Calculated properties

Formula  Space group  Functional  Result
Zn7Al  Fm-3m  PBEsol  rise of pressure for each kelvin at fixed volume and 300 K by PBEsol 6.66 MPa/K; product of the bulk modulus and the squared mean linear expansion at 300 K by PBEsol 54.1 J/(m³ K²)
RbSnBi  P-6m2  r²SCAN+rVV10  formation energy -0.34 eV per atom
β-zirconium nitride iodide  -  r²SCAN+D4  volume 21.3 Å³ per atom
half-Heusler ScPtSb  F-43m  r2SCAN  calculated least direct gap 1.06 eV